First-principles data

We ran LDA on r²SCAN+rVV10 geometries on a shorted capacitor of tetragonal (P4mm) BaTiO3 (001) between Ag(001) electrodes (16 cation planes thick, ending in TiO2 below and BaO above, fcc Ag strained to fit the film, abrupt single-domain model, polarized toward the top interface, reached by spontaneous reversal from the opposite polarity) (remark: the same calculation in HSE06 missed its lab check; carriers spilled into the film in r2SCAN+rVV10, so barriers and fields reflect a pinned band edge, not the interface) and found that its electron Schottky barrier height with polarization pointing away from the interface is -0.14 eV, its electron Schottky barrier height with polarization pointing toward the interface is -0.10 eV, its φ_Bp at the interface where P points from the electrode into the film is 1.91 eV and its E_F − E_V at the interface that the polarisation points towards is 1.88 eV.
We ran transition-state theory on optB88-vdW//r²SCAN+rVV10 on H2 adsorbed on amorphous Al2O3 with 7.2 OH per nm², carrying the product of Mo(cht)(CO)3 → Mo(cht)(CO)2* + CO (1.11 nm² cell) (remark: not checked against measurements; one patch of a glass that a learned potential made; the slab has a lower form) and found that its activation energy for molecular desorption from the Arrhenius equation at 250 °C is 0.07 eV, its log10 of the molecular desorption rate constant in s⁻¹ at 150 °C is 12.4, its log10 of the molecular desorption rate constant in s⁻¹ at 250 °C is 12.6, its log10 of the molecular desorption rate constant in s⁻¹ at 350 °C is 12.7 and its log10 of the molecular desorption rate constant in s⁻¹ at 450 °C is 12.8.